With r2SCAN meta-GGA, we obtain for tetragonal Pt₁₂MnCr₃ in P4/mmm, No. 123 an average volume per atom of 15 Å³/atom.
Calculations on orthorhombic AlCuRuSc in Pmmm, No. 47 with r2SCAN meta-GGA yield a calculated VBM–CBM gap of 0.0 eV.
With r2SCAN meta-GGA, we obtain for rhombohedral Cr₆BaS₈ in R3̄, No. 148 a first-neighbor distance r(Cr–S) of 2.32 Å and a first-neighbor distance r(Ba–S) of 3.04 Å.
With r²SCAN+rVV10, we obtain for Ba2In2As3 in C2/m a ⟨q_Bader⟩(Ba) of 1.32 e, a ⟨q_Bader⟩(In) of 0.52 e and a ⟨q_Bader⟩(As) of -1.23 e.